First-principles data

Hf3ZrC4 in P4/mmm, (110) surface, 6.9 Å film; DFT-HSE06; calculated band gap: 0.00 eV
tetragonal NiRb₂Br₄Cl₂(101) surface in I4/mmm, 17.3 Å slab; DFT-HSE06; calculated band gap: 0.93 eV
Sc3InGaN5 in Imm2, (010) surface, 6.8 Å film; HISS; calculated band gap: 2.56 eV
trigonal BiPbSbO₆ in P312; DFT-HSE06; calculated band gap: 2.09 eV
monoclinic Ni-Sn-Bi compound NiSn₆Bi in C2/m; HISS; calculated band gap: 0.00 eV
tetragonal HoAsO₄ in I4₁/amd; HSEsol (remark: doubtful: the run may have ended in a false, metastable or unconverged electronic or spin state); calculated band gap: 0.00 eV
IrRhZnAl in F-43m, (110) surface, 4.2 Å film; DFT-HSE06; calculated band gap: 0.00 eV
BaSn2Ge2 in I4/mmm; mBEEF; calculated band gap: 0.00 eV
tetragonal Cr-Ni compound CrNi₂ in I4/mmm; DFT-HSE06; calculated band gap: 0.00 eV
monoclinic barium gadolinium sulfide BaGdS₂ in C2/m; DFT-HSE06; calculated band gap: 0.00 eV
tetragonal Mg-Sc-Ni compound MgSc₅Ni₄(110) surface in P4/mmm, 6.7 Å slab; HISS; calculated band gap: 0.00 eV
hexagonal gadolinium platinum phosphide GdPtP(112̄0) surface in P6̄m2, 8.2 Å slab; DFT-PBEsol; calculated band gap: 0.00 eV